DFT results

Formula	Symmetry	System	Functional	Highest zone-center phonon frequency of the computed cell [cm^-1]
NbTaCo3Ag	R3m	-	MACE-MPA-0 (machine-learned potential)	328.5
ordered Ba₀.₅Sr₀.₅S₃	C2	1/1 superlattice	PET-MAD-S 1.6 (machine-learned potential)	475.0
AlInNSb	P-4m2	-	PET-OMat-S (machine-learned potential)	771.0
Sn₂Ge₂SPoTe₂	Fmm2	1/1 superlattice	PET-MAD-S 1.6 (machine-learned potential)	254.9